NaV2ReO9 [P4/n]
functional: r2SCAN
clamped-ion dielectric permittivity ε(∞): 3.64
frequency of the lowest-lying optical mode: 37 cm-1
wavenumber of the highest vibrational mode at the Brillouin zone center with TO–LO splitting: 1111 cm-1
refractive index for light polarised along the slowest principal axis: 2.00
maximum principal value of the vanadium Born effective charge tensor: 7.71 e

Hg₂Cs [#74]
functional: r2SCAN+rVV10
formation energy per atom: -0.28 eV/atom

SnGaBaH [#164]
functional: evGW0 from PBE
lowest direct quasiparticle bandgap at the evGW₀ level: 0.53 eV

MoTiGe [#129]
functional: r2SCAN
magnetic moment per atom: 0.00 μB per atom